DFT results

1. SrO4Cl2, neutral vacant oxygen site (VO) in a sheet, calculated in a cell of 28 atoms: SCAN (remark: doubtful) ionization potential 5.26 eV